DFT results

## monoclinic Bi4 Pd4 Zr3 (Pm)
r²SCAN results
nearest neighbours (Pd–Bi): 2.68 Å
nearest neighbours (Zr–Pd): 2.75 Å
nearest neighbours (Zr–Bi): 3.02 Å

## Zr2IrPtCu2Al2 (P-4m2)
r²SCAN results
nearest neighbours (Cu–Al): 2.72 Å
nearest neighbours (Ir–Al): 2.72 Å
nearest neighbours (Zr–Cu): 2.73 Å
nearest neighbours (Zr–Ir): 2.73 Å
nearest neighbours (Zr–Pt): 2.74 Å

## rhombohedral Li2 O8 Sb1 V3 (R$\bar{3}$m)
r²SCAN+U results
nearest neighbours (V–O): 1.99 Å
nearest neighbours (Li–O): 2.00 Å
nearest neighbours (Sb–O): 2.00 Å

## Ba2CuMgFe2F14 (C2/c)
r²SCAN+U results
nearest neighbours (Cu–F): 1.90 Å
nearest neighbours (Fe–F): 1.91 Å
nearest neighbours (Mg–F): 2.05 Å
nearest neighbours (Ba–F): 2.65 Å

## tetragonal F4 Fr2 Mn1 (I4/mmm)
r²SCAN+U results
nearest neighbours (Mn–F): 2.08 Å
nearest neighbours (Fr–F): 3.11 Å

## tetragonal Au1 Cu1 Ga2 Te4 (I$\bar{4}$2m)
r²SCAN+rVV10 results
nearest neighbours (Cu–Te): 2.54 Å
nearest neighbours (Ga–Te): 2.66 Å
nearest neighbours (Au–Te): 2.70 Å

## rhombohedral Pt1 Te1 Y2 (R$\bar{3}$m)
r²SCAN+rVV10 results
nearest neighbours (Y–Pt): 2.84 Å
nearest neighbours (Y–Te): 3.17 Å

## orthorhombic Br5 Cs2 Li1 Mn1 (Cmc2$_1$)
r²SCAN+U+rVV10 results
nearest neighbours (Li–Br): 2.42 Å
nearest neighbours (Mn–Br): 2.58 Å
nearest neighbours (Cs–Br): 3.48 Å

## monoclinic Na1 O8 S2 Sc1 (C2/m)
r²SCAN results
nearest neighbours (S–O): 1.44 Å
nearest neighbours (Sc–O): 2.05 Å
nearest neighbours (Na–O): 2.37 Å

## Ba5Al2Ge7 (C2/m)
r²SCAN results
nearest neighbours (Al–Ge): 2.47 Å
nearest neighbours (Ge–Ge): 2.58 Å
nearest neighbours (Ba–Ge): 3.38 Å

## triclinic C$_6$H$_7$ClN$_2$O$_2$ (P$\bar{1}$)
r²SCAN+rVV10 results
nearest neighbours (H–N): 1.03 Å
nearest neighbours (C–H): 1.08 Å
nearest neighbours (O–N): 1.22 Å
nearest neighbours (C–C): 1.38 Å
nearest neighbours (H–Cl): 2.09 Å

## Y3Rh2In (P4/mmm)
r²SCAN results
nearest neighbours (Y–Rh): 2.94 Å
nearest neighbours (Y–In): 3.31 Å